Computed values

| Compound | System | Theory | Remark | C_Q(¹⁷O) [MHz] |
|---|---|---|---|---|
| reduced-density amorphous InGaZnO4 (ρ = 4.75 g cm⁻³) | O atom (bonded to 2 In and 1 Ga at 1.86 to 2.13 Å), defect-free, melt-quenched sample 8 | r2SCAN with semicore states | such values missed their lab check; a learned potential made the glass | 4.84 |